With HSE06, we obtain for Zr3Cu4Si4 [Immm] (r2SCAN structure, axes a < b < c) a ballistic-limit conductance per cross-sectional area, current crossing the (001) plane of 0.388 ×10¹⁵ S/m², a ballistic-limit conductance per cross-sectional area, current crossing the (100) plane of 0.338 ×10¹⁵ S/m², a ballistic-limit conductance per cross-sectional area, current crossing the (010) plane of 0.450 ×10¹⁵ S/m², a ballistic-limit conductance per cross-sectional area, current crossing the (110) plane of 0.372 ×10¹⁵ S/m², a ballistic-limit conductance per cross-sectional area, current crossing the (101) plane of 0.339 ×10¹⁵ S/m² and a ballistic-limit conductance per cross-sectional area, current crossing the (011) plane of 0.435 ×10¹⁵ S/m².